We ran r2SCAN shifted to the HSE06 gap on Cs2Pb(OH)6 [R-3] and found that its long-wavelength limit of the optical refractive index n∞ is 1.71, its optical dielectric constant is 2.91, its index of refraction n for 589 nm light is 1.74, its long-wavelength refractive-index anisotropy is 0.009, its optical anisotropy Δn (589 nm) is 0.011 and its reciprocal dispersive power is 31.
We ran r2SCAN+U+rVV10 shifted to the HSE06 gap on VInBeF6 [P1] and found that its long-wavelength limit of the optical refractive index n∞ is 1.64, its optical dielectric constant is 2.69, its index of refraction n for 589 nm light is 1.68, its long-wavelength refractive-index anisotropy is 0.083, its optical anisotropy Δn (589 nm) is 0.117 and its reciprocal dispersive power is 17.
We ran r2SCAN+rVV10 shifted to the HSE06 gap on GaCuI2Br2 [P1] and found that its long-wavelength limit of the optical refractive index n∞ is 2.07, its optical dielectric constant is 4.29, its index of refraction n for 589 nm light is 2.16, its long-wavelength refractive-index anisotropy is 0.084, its optical anisotropy Δn (589 nm) is 0.108 and its reciprocal dispersive power is 15.
When CdAg2GeTeSe3 [Cm] is calculated with r2SCAN+rVV10 shifted to the HSE06 gap, the long-wavelength limit of the optical refractive index n∞ is 2.97, the optical dielectric constant is 8.79, the index of refraction n for 589 nm light is 3.15, the long-wavelength refractive-index anisotropy is 0.109, the optical anisotropy Δn (589 nm) is 0.765 and the direct absorption edge (α = 1 μm⁻¹) is 0.75 eV.
When RbAu(SO4)2 [P-1] is calculated with r2SCAN shifted to the HSE06 gap, the long-wavelength limit of the optical refractive index n∞ is 1.83, the optical dielectric constant is 3.36, the index of refraction n for 589 nm light is 1.90, the long-wavelength refractive-index anisotropy is 0.349, the optical anisotropy Δn (589 nm) is 0.439 and the reciprocal dispersive power is 14.
When Sr6TeSe3S2 [C2/m] is calculated with r2SCAN+rVV10 shifted to the HSE06 gap, the long-wavelength limit of the optical refractive index n∞ is 2.18, the optical dielectric constant is 4.76, the index of refraction n for 589 nm light is 2.29, the long-wavelength refractive-index anisotropy is 0.004, the optical anisotropy Δn (589 nm) is 0.009 and the reciprocal dispersive power is 13.
When tetragonal SiS2 [I-42d] is calculated with r2SCAN shifted to the HSE06 gap, the long-wavelength limit of the optical refractive index n∞ is 2.25, the optical dielectric constant is 5.06, the index of refraction n for 589 nm light is 2.33, the long-wavelength refractive-index anisotropy is 0.057, the optical anisotropy Δn (589 nm) is 0.058 and the reciprocal dispersive power is 22.
When InScGeBr6 [P312] is calculated with r2SCAN+rVV10 shifted to the HSE06 gap, the long-wavelength limit of the optical refractive index n∞ is 2.18, the optical dielectric constant is 4.75, the index of refraction n for 589 nm light is 2.32, the long-wavelength refractive-index anisotropy is 0.044, the optical anisotropy Δn (589 nm) is 0.064 and the reciprocal dispersive power is 9.9.
We ran r2SCAN+rVV10 shifted to the HSE06 gap on PuCu2Ba2Se5 [C2/m] and found that its long-wavelength limit of the optical refractive index n∞ is 3.29, its optical dielectric constant is 10.8, its index of refraction n for 589 nm light is 2.78, its long-wavelength refractive-index anisotropy is 0.746, its optical anisotropy Δn (589 nm) is 0.366 and its direct absorption edge (α = 1 μm⁻¹) is 0.60 eV.
We ran r2SCAN shifted to the HSE06 gap + SOC on TeAt3 [C2/m] and found that its long-wavelength limit of the optical refractive index n∞ is 3.51, its optical dielectric constant is 12.3, its index of refraction n for 589 nm light is 3.79, its long-wavelength refractive-index anisotropy is 1.650, its optical anisotropy Δn (589 nm) is 1.391 and its direct absorption edge (α = 1 μm⁻¹) is 1.36 eV.
We ran r2SCAN+rVV10 shifted to the HSE06 gap on Mn3Si2Te6 [P-31c] and found that its long-wavelength limit of the optical refractive index n∞ is 3.14, its optical dielectric constant is 9.84, its index of refraction n for 589 nm light is 3.90, its long-wavelength refractive-index anisotropy is 0.263, its optical anisotropy Δn (589 nm) is 0.429 and its direct absorption edge (α = 1 μm⁻¹) is 1.94 eV.
When MgCr2P2O8 [P-1] is calculated with r2SCAN+U shifted to the HSE06 gap, the long-wavelength limit of the optical refractive index n∞ is 1.69, the optical dielectric constant is 2.86, the index of refraction n for 589 nm light is 1.71, the long-wavelength refractive-index anisotropy is 0.035, the optical anisotropy Δn (589 nm) is 0.037 and the reciprocal dispersive power is 54.
When C5H4N2O5Pb [P21/c] is calculated with r2SCAN+rVV10 shifted to the HSE06 gap, the long-wavelength limit of the optical refractive index n∞ is 1.91, the optical dielectric constant is 3.66, the index of refraction n for 589 nm light is 1.97, the long-wavelength refractive-index anisotropy is 0.452, the optical anisotropy Δn (589 nm) is 0.523 and the reciprocal dispersive power is 20.
We ran r2SCAN shifted to the HSE06 gap on Gd3O4Br [Cmcm] and found that its long-wavelength limit of the optical refractive index n∞ is 1.96, its optical dielectric constant is 3.84, its index of refraction n for 589 nm light is 1.99, its long-wavelength refractive-index anisotropy is 0.007, its optical anisotropy Δn (589 nm) is 0.009 and its reciprocal dispersive power is 39.
When Cu2O3H3Cl (atacamite, Pnma) is measured, the refractive index is 1.86 (at 589 nm, single value) and the size of the birefringence is 0.047 (single crystal, at 589 nm). We ran r2SCAN shifted to the HSE06 gap on Cu2O3H3Cl [C2/m] and found that its long-wavelength limit of the optical refractive index n∞ is 1.82, its optical dielectric constant is 3.31, its index of refraction n for 589 nm light is 1.86, its long-wavelength refractive-index anisotropy is 0.072, its optical anisotropy Δn (589 nm) is 0.086 and its reciprocal dispersive power is 24.
We ran r2SCAN shifted to the HSE06 gap on TlKF2 [P21/m] and found that its long-wavelength limit of the optical refractive index n∞ is 1.77, its optical dielectric constant is 3.14, its index of refraction n for 589 nm light is 1.82, its long-wavelength refractive-index anisotropy is 0.035, its optical anisotropy Δn (589 nm) is 0.049 and its reciprocal dispersive power is 21.
We ran r2SCAN+rVV10 shifted to the HSE06 gap on C18H14N4O6Zn [P-1] and found that its long-wavelength limit of the optical refractive index n∞ is 2.09, its optical dielectric constant is 4.35, its index of refraction n for 589 nm light is 2.49, its long-wavelength refractive-index anisotropy is 1.012, its optical anisotropy Δn (589 nm) is 1.730 and its direct absorption edge (α = 1 μm⁻¹) is 2.26 eV.
When BiCoP2O8 [P-3m1] is calculated with r2SCAN+U shifted to the HSE06 gap, the long-wavelength limit of the optical refractive index n∞ is 2.07, the optical dielectric constant is 4.27, the index of refraction n for 589 nm light is 2.33, the long-wavelength refractive-index anisotropy is 0.072, the optical anisotropy Δn (589 nm) is 0.105 and the direct absorption edge (α = 1 μm⁻¹) is 2.33 eV.
When AcYTl2S4 [P2/m] is calculated with r2SCAN+rVV10 shifted to the HSE06 gap, the long-wavelength limit of the optical refractive index n∞ is 2.52, the optical dielectric constant is 6.33, the index of refraction n for 589 nm light is 2.69, the long-wavelength refractive-index anisotropy is 0.044, the optical anisotropy Δn (589 nm) is 0.060 and the direct absorption edge (α = 1 μm⁻¹) is 3.17 eV.
We ran r2SCAN+rVV10 shifted to the HSE06 gap on MnBiCsSe3 [Cmcm] and found that its long-wavelength limit of the optical refractive index n∞ is 2.82, its optical dielectric constant is 7.95, its index of refraction n for 589 nm light is 3.02, its long-wavelength refractive-index anisotropy is 0.490, its optical anisotropy Δn (589 nm) is 0.403 and its direct absorption edge (α = 1 μm⁻¹) is 1.58 eV.
When PbY2O5 [Pbam] is calculated with r2SCAN shifted to the HSE06 gap, the long-wavelength limit of the optical refractive index n∞ is 2.19, the optical dielectric constant is 4.78, the index of refraction n for 589 nm light is 2.27, the long-wavelength refractive-index anisotropy is 0.129, the optical anisotropy Δn (589 nm) is 0.127 and the direct absorption edge (α = 1 μm⁻¹) is 2.65 eV.
When TcNa3O5 [P3121] is calculated with r2SCAN shifted to the HSE06 gap, the long-wavelength limit of the optical refractive index n∞ is 2.04, the optical dielectric constant is 4.17, the index of refraction n for 589 nm light is 2.16, the long-wavelength refractive-index anisotropy is 0.017, the optical anisotropy Δn (589 nm) is 0.023 and the reciprocal dispersive power is 11.
We ran r2SCAN shifted to the HSE06 gap on PbMnPtO6 [P-31c] and found that its long-wavelength limit of the optical refractive index n∞ is 3.15, its optical dielectric constant is 9.90, its index of refraction n for 589 nm light is 3.37, its long-wavelength refractive-index anisotropy is 0.059, its optical anisotropy Δn (589 nm) is 0.427 and its direct absorption edge (α = 1 μm⁻¹) is 1.17 eV.
When RhAgCs2Br6 [Fm-3m] is calculated with r2SCAN+rVV10 shifted to the HSE06 gap, the long-wavelength limit of the optical refractive index n∞ is 2.32, the optical dielectric constant is 5.39, the index of refraction n for 589 nm light is 2.67, the direct absorption edge (α = 1 μm⁻¹) is 2.34 eV, the theoretical offset of the absorption onset above the band gap is 0.80 eV and the direct absorption edge (α = 10 μm⁻¹) is 2.83 eV.
We ran r2SCAN shifted to the HSE06 gap on PuK2Cs2O6 [C2/m] and found that its long-wavelength limit of the optical refractive index n∞ is 1.83, its optical dielectric constant is 3.36, its index of refraction n for 589 nm light is 1.90, its long-wavelength refractive-index anisotropy is 0.026, its optical anisotropy Δn (589 nm) is 0.031 and its direct absorption edge (α = 1 μm⁻¹) is 3.80 eV.
When BaCo4Sb2O12 [I4/m] is calculated with r2SCAN+U shifted to the HSE06 gap, the long-wavelength limit of the optical refractive index n∞ is 2.15, the optical dielectric constant is 4.60, the index of refraction n for 589 nm light is 2.22, the long-wavelength refractive-index anisotropy is 0.106, the optical anisotropy Δn (589 nm) is 0.115 and the reciprocal dispersive power is 22.
We ran r2SCAN+U shifted to the HSE06 gap on MgNiGe2O6 [C2/c] and found that its long-wavelength limit of the optical refractive index n∞ is 1.83, its optical dielectric constant is 3.35, its index of refraction n for 589 nm light is 1.86, its long-wavelength refractive-index anisotropy is 0.029, its optical anisotropy Δn (589 nm) is 0.030 and its reciprocal dispersive power is 41.
When RbPb2YCl8 [P2/m] is calculated with r2SCAN shifted to the HSE06 gap + SOC, the long-wavelength limit of the optical refractive index n∞ is 1.86, the optical dielectric constant is 3.45, the index of refraction n for 589 nm light is 1.91, the long-wavelength refractive-index anisotropy is 0.072, the optical anisotropy Δn (589 nm) is 0.079 and the reciprocal dispersive power is 20.
We ran r2SCAN shifted to the HSE06 gap on Ga2SrAs2 [P2/m] and found that its long-wavelength limit of the optical refractive index n∞ is 3.37, its optical dielectric constant is 11.3, its index of refraction n for 589 nm light is 4.07, its long-wavelength refractive-index anisotropy is 0.069, its optical anisotropy Δn (589 nm) is 0.216 and its direct absorption edge (α = 1 μm⁻¹) is 1.20 eV.
We ran r2SCAN shifted to the HSE06 gap on Zn2As2O7 [C2/c] and found that its long-wavelength limit of the optical refractive index n∞ is 1.78, its optical dielectric constant is 3.17, its index of refraction n for 589 nm light is 1.81, its long-wavelength refractive-index anisotropy is 0.042, its optical anisotropy Δn (589 nm) is 0.043 and its reciprocal dispersive power is 44.
We ran r2SCAN+rVV10 shifted to the HSE06 gap on UBa2K2S6 [C2/m] and found that its long-wavelength limit of the optical refractive index n∞ is 2.12, its optical dielectric constant is 4.47, its index of refraction n for 589 nm light is 2.28, its long-wavelength refractive-index anisotropy is 0.124, its optical anisotropy Δn (589 nm) is 0.180 and its direct absorption edge (α = 1 μm⁻¹) is 2.74 eV.
We ran r2SCAN+rVV10 shifted to the HSE06 gap on CuAu-I ordered In0.5Ga0.5As and found that its long-wavelength limit of the optical refractive index n∞ is 3.39, its optical dielectric constant is 11.5, its index of refraction n for 589 nm light is 3.87, its long-wavelength refractive-index anisotropy is 0.016, its optical anisotropy Δn (589 nm) is 0.026 and its direct absorption edge (α = 1 μm⁻¹) is 0.81 eV.